First-principles data

AlBN2 [R3m], +1% biaxial strain in the (0001) plane | r2SCAN | strain energy per atom 2.780 meV/atom | mean in-plane stress σ∥ (positive = tensile) 5.782 GPa
hexagonal-diamond Ge [P63/mmc], +1.2% biaxial strain in the (11-20) plane | r2SCAN | strain energy per atom 3.477 meV/atom | mean in-plane stress σ∥ (positive = tensile) 1.925 GPa
Ga₂AsSb [Cm], +1.5% uniaxial strain along [100] | PBEsol | strain energy per atom 1.852 meV/atom | stress along the uniaxial loading direction (positive for tension) 1.558 GPa
GaIn₄AsSb₄ [Imm2], +2.4% biaxial strain in the (001) plane | r2SCAN | strain energy per atom 7.475 meV/atom | mean in-plane stress σ∥ (positive = tensile) 1.503 GPa
BiAlO₃ [C2/m], -1% biaxial strain in the (001) plane | r2SCAN+D4 | strain energy per atom 1.219 meV/atom | mean in-plane stress σ∥ (positive = tensile) -1.601 GPa
In₂K₃Br₅ [I4/mmm], +1.12% shear strain between [110] and [001] | r2SCAN | strain energy per atom 0.050 meV/atom | shear stress 0.040 GPa
ZnNaSeH [R-3m], -0.75% biaxial strain in the (11-20) plane | r2SCAN+SOC | strain energy per atom 0.446 meV/atom | mean in-plane stress σ∥ (positive = tensile) -0.526 GPa
MgSe [R3m], +0.8% uniaxial strain along [1-100] | r2SCAN | strain energy per atom 0.252 meV/atom | stress along the uniaxial loading direction (positive for tension) 0.400 GPa
CsKPbF6 [P3m1], -2% biaxial strain in the (0001) plane | PBEsol+D3 | strain energy per atom 2.489 meV/atom | mean in-plane stress σ∥ (positive = tensile) -1.013 GPa
AuRb₅I₄ [I4/mmm], +1.5% biaxial strain in the (001) plane | PET-OMat-S (machine-learned potential) | strain energy per atom 1.578 meV/atom | mean in-plane stress σ∥ (positive = tensile) 0.314 GPa
MgZnSSe [P-4m2], +3% biaxial strain in the (001) plane, other dimensions held | r2SCAN+D4 | strain energy per atom 16.22 meV/atom | mean in-plane stress σ∥ (positive = tensile) 3.620 GPa
CuNa₄KO₂Se [P4/mmm], -3% uniaxial strain along [001] | PBEsol | strain energy per atom 5.427 meV/atom | stress along the uniaxial loading direction (positive for tension) -2.967 GPa
W3MoS2Se6 [P3m1], +0.75% biaxial strain in the (0001) plane | rVV10 | strain energy per atom 1.566 meV/atom | mean in-plane stress σ∥ (positive = tensile) 1.603 GPa
Ag₃Ti [P6₃/mmc], -1% biaxial strain in the (0001) plane | MACE-MPA-0 (machine-learned potential) | strain energy per atom 1.851 meV/atom | mean in-plane stress σ∥ (positive = tensile) -1.748 GPa
antiperovskite Sr₃NSb [Pm-3m], -3% biaxial strain in the (001) plane | SevenNet-l3i5 (machine-learned potential) | strain energy per atom 16.73 meV/atom | mean in-plane stress σ∥ (positive = tensile) -3.307 GPa
Ga3AlP2Sb2 [R3m], -2.4% uniaxial strain along [11-20] | r2SCAN+rVV10 | strain energy per atom 4.193 meV/atom | stress along the uniaxial loading direction (positive for tension) -2.462 GPa
half-Heusler SnRhTa, +1.5% biaxial strain in the (001) plane | r2SCAN | strain energy per atom 7.160 meV/atom | mean in-plane stress σ∥ (positive = tensile) 3.957 GPa
ZnGaInO₄ [R3m], +1% uniaxial strain along [0001] | PET-OMAD-S+D3(BJ) (machine-learned potential) | strain energy per atom 0.651 meV/atom | stress along the uniaxial loading direction (positive for tension) 1.804 GPa
hexagonal Mn₃Ge [P6₃/mmc], -2.4% biaxial strain in the (11-20) plane | PET-OMat-S (machine-learned potential) | strain energy per atom 10.86 meV/atom | mean in-plane stress σ∥ (positive = tensile) -7.221 GPa
SnSi₂ [I4₁/amd], +0.8% biaxial strain in the (110) plane | GFN1-xTB (tight binding) | strain energy per atom 0.968 meV/atom | mean in-plane stress σ∥ (positive = tensile) 0.773 GPa
rock-salt TiN, +1% biaxial strain in the (111) plane | MEAM (force field) | strain energy per atom 3.594 meV/atom | mean in-plane stress σ∥ (positive = tensile) 5.918 GPa
HfGa₂MgO₆ [R3], -1.2% uniaxial strain along [11-20] | PBEsol | strain energy per atom 1.026 meV/atom | stress along the uniaxial loading direction (positive for tension) -2.578 GPa
Cd₂SiS₄ [I-42m], +1% uniaxial strain along [100] | vdW-DF3-opt1 | strain energy per atom 0.204 meV/atom | stress along the uniaxial loading direction (positive for tension) 0.281 GPa
Cu10InSn [C2/m], -2.4% biaxial strain in the (010) plane | HSE06 | strain energy per atom 6.147 meV/atom | mean in-plane stress σ∥ (positive = tensile) -3.117 GPa
BiTlMgCl₆ [P312], +2.4% biaxial strain in the (11-20) plane | PBEsol | strain energy per atom 2.249 meV/atom | mean in-plane stress σ∥ (positive = tensile) 0.499 GPa
ZnAg₂SiSSe₃ [Cm], -2.4% biaxial strain in the (100) plane, other dimensions held | r2SCAN | strain energy per atom 11.90 meV/atom | mean in-plane stress σ∥ (positive = tensile) -3.505 GPa
rhombohedral WS₂, +1.2% uniaxial strain along [1-100] | SCAN+rVV10 | strain energy per atom 1.402 meV/atom | stress along the uniaxial loading direction (positive for tension) 2.825 GPa
Zr₃SeS₅ [R3], +0.5% biaxial strain in the (0001) plane | PET-OMAD-S+D3(BJ) (machine-learned potential) | strain energy per atom 0.506 meV/atom | mean in-plane stress σ∥ (positive = tensile) 0.762 GPa
Al₂In₂P₃As [R3m], -1.5% biaxial strain in the (0001) plane | r2SCAN | strain energy per atom 5.453 meV/atom | mean in-plane stress σ∥ (positive = tensile) -2.511 GPa
HZnOF [Pnma], +1.5% shear strain between [100] and [010] | PBEsol | strain energy per atom 0.200 meV/atom | shear stress 0.455 GPa
Ba₂Te₂SeS [P1], +1.2% biaxial strain in the (001) plane | PET-OMat-S (machine-learned potential) | strain energy per atom 1.335 meV/atom | mean in-plane stress σ∥ (positive = tensile) 0.487 GPa
TeSe₂ [C2], -2.25% biaxial strain in the (010) plane | PET-OMAD-S+D3(BJ) (machine-learned potential) (remark: doubtful: it relaxed to a cell whose proportions differ from the given one's by over 8%) | strain energy per atom -8.404 meV/atom | mean in-plane stress σ∥ (positive = tensile) -1.203 GPa